First-principles data

CsCuZnSe₂ [Cmme, #67] by r2SCAN+D4 => formation enthalpy -0.83 eV/atom
Pb₃Hg₂S₅ [R3m, #160] by LDA (remark: doubtful: it includes the strain energy of another functional's geometry) => formation enthalpy -0.48 eV/atom
InScCl₆ [C2, #5] by r2SCAN+D3(BJ) => formation enthalpy -1.94 eV/atom
Cs₃KPd₂H₄ [Amm2, #38] by PET-MAD-S 1.6+D3(BJ) (machine-learned potential) => formation enthalpy -0.27 eV/atom
V₂W₄C₃N₃ [P3m1, #156] by r2SCAN+D3(BJ)-ATM+SOC => formation enthalpy -0.46 eV/atom
Pb₄GeSTe₄ [I4mm, #107] by r2SCAN => formation enthalpy -0.39 eV/atom
BiFeO₃ (bismuth ferrite) [R3m, #160] by r2SCAN => formation enthalpy -1.42 eV/atom
BeCdHgTe₃ [Cm, #8] by PET-MAD-S 1.6 (machine-learned potential) => formation enthalpy -0.41 eV/atom
Ag₂BiAsSe₄ [Imma, #74] by r2SCAN => formation enthalpy -0.18 eV/atom
K₇NaO₄ [Imm2, #44] by LDA (remark: doubtful: it includes the strain energy of another functional's geometry) => formation enthalpy -1.36 eV/atom
MnFe2In [P4/mmm] by PET-OMat-S (machine-learned potential) => formation enthalpy 0.20 eV/atom
CAsF₅N₂OSe₂ [P2₁/c, #14] by SevenNet-0+D3(BJ) (machine-learned potential) => formation enthalpy -1.01 eV/atom
MgAg₂SiS₂TeSe [Cc, #9] by PET-OMat-S (machine-learned potential) => formation enthalpy -0.36 eV/atom
WMoS₄ [Cmm2, #35] by vdW-DF3-opt1 => formation enthalpy -1.04 eV/atom
K₃NiO₂ [P4₂/mnm, #136] by r2SCAN => formation enthalpy -1.19 eV/atom
Cs₂IrCl₄IBr [I4mm, #107] by PBEsol => formation enthalpy -1.20 eV/atom